Calculated properties

compound; case; functional; remark; shortest bond length Ni-Al [Å]; longest bond length Ni-Al [Å]; shortest bond length Ni-Ni [Å]; longest bond length Ni-Ni [Å]; bond length Ni-Cl (to the adsorbate) [Å]
clean NiAl(110) slab; "surface Ni atom (bonded to 6 Al and 4 Ni, and to Cl of the adsorbate; 0.1 Å below the adsorbate-free surface's top heavy atom; one of 4 alike) beside reacted PCl3 (split into P (on Al and Ni) and 3 × Cl (on Al and Ni)), areal coverage of 1.08 per square nanometer"; r²SCAN+rVV10; other products may be lower; 2.41; 2.53; 2.76; 2.99; 2.42